Computed values

formula  system  method  remark  result
amorphous SiO2 with 4.1 OH per nm²  band of the O-H stretch of hydrogen-bonded OH bonded to Si (the lower in wavenumber of 2 such; one mode per cell) at the reacting site before the step O-H* + Hf(NEtMe)4 → O-Hf(NEtMe)3* + HNEtMe, 1.5 nm² cell  DFT (PBEsol)  not checked against measurements; one small patch, and a learned potential made the glass  I_IR per cell (E ⊥ surface) 0.1 km/mol
otherwise H-covered Si(001)-2×1  band of the antisymmetric Ge-H stretch of GeH3 bonded to Ge (mixed with the antisymmetric Ge-H stretch of GeH3 bonded to Si; 2 modes per cell) at the reacting site after the step Ge2H6(g) → GeH3* + GeH3* (at neighbouring atoms of two dimers in one row (bare Si and bare Ge)), 2.4 nm² cell  rev-vdW-DF2  not checked against measurements; the product may have lower forms  I_IR per cell (E ⊥ surface) 25 km/mol
hydroxylated alpha-Al2O3 (0001) carrying 15.3 × 10¹⁴ bridging OH/cm²  band of the Al-O stretch of OH bonded to two Al (mixed with the motion of the slab's own bonds; 3 modes per cell) at the reacting site after the step O-H* + HfCl4 → O-HfCl3* + HCl, in-plane cell area of 1.4 nm²  DFT (PBEsol)  not checked against measurements; the product may have lower forms; less sure, as it couples to atoms that were held; rough, from few k-points  infrared band strength per cell, summed over the two in-plane axes 540 km/mol
(0001) surface of β-Si3N4 bearing 6.0 NH2 and 6.0 NH per square nanometer  band of the antisymmetric N-H stretch of weakly hydrogen-bonded NH2 bonded to Si (2 modes per cell) at the reacting site before the step N-H* + SiH3(NiPr2) → N-SiH3* + HNiPr2, in-plane cell area of 1.5 nm²  rev-vdW-DF2  not checked against measurements  I_IR per cell (E ⊥ surface) 7.3 km/mol
OH-covered monoclinic HfO2(-111) (2.3 terminal OH nm⁻², 2.3 bridging OH nm⁻²)  band of the bend of OH bonded to two Hf (the 3rd highest in wavenumber of 4 such; one mode per cell) at the reacting site after the step O-H* + Hf(OMe)4 → O-Hf(OMe)3* + MeOH, in-plane cell area of 1.3 nm²  rev-vdW-DF2  not checked against measurements; the product may have lower forms  I_IR per cell (E ⊥ surface) 14 km/mol
AlN(10-10), with one NH2 on each top Al and one H on each top N  band of the scissor of NH2 bonded to Al (2 modes per cell) at the reacting site before the step N-H* + SiMe3(NMe2) → N-SiMe3* + HNMe2, 0.9 nm² cell  DFT (PBEsol)  not checked against measurements; rough, from few k-points  infrared band strength per cell, summed over the two in-plane axes 3.6 km/mol
Ge(100)-(2×1), with one H on each dimer atom  band of the antisymmetric Hf-N stretch of N bonded to two C and Hf (mixed with the rock of CH3 bonded to N; 2 modes per cell) at the reacting site after the step Ge-H* + Hf(NMe2)4 → Ge-Hf(NMe2)3* + HNMe2, 1.3 nm² cell  r2SCAN+rVV10  not checked against measurements; this method's intensities are noisy on Si and Ge, and weak ones by twofold or more; the product may have lower forms  I_IR per cell (E ⊥ surface) 1.1 km/mol
H-passivated diamond(111) with a single H on each top-layer C  band of the rock of CH3 bonded to Si (the lower in wavenumber of 2 such; 2 modes per cell) at the reacting site after the step C-H* + SiMe3(NMe2) → C-SiMe3* + HNMe2, in-plane cell area of 0.9 nm²  rev-vdW-DF2  not checked against measurements; the product may have lower forms  I_IR per cell (E ⊥ surface) 0.0 km/mol